Simulation summary

P42/mnm MgF2(101) on I4/mmm KAgO(110) / r²SCAN+rVV10 / work of separation W_sep: 0.622 J/m^2 / d_min (film–substrate): 2.19 Å / interface dipole: 2.61 eV
Hg0.0625Zn0.9375Te/MgS on Hg0.1875Cd0.8125S(001) / HSE06+SOC / E_c(MgS) - E_c(Hg₀.₀₆₂₅Zn₀.₉₃₇₅Te): -0.0191 eV / E_v(Hg₀.₀₆₂₅Zn₀.₉₃₇₅Te) - E_v(MgS): 2.50 eV / computed band gap of Hg₀.₀₆₂₅Zn₀.₉₃₇₅Te: 1.81 eV / computed band gap of MgS: 4.29 eV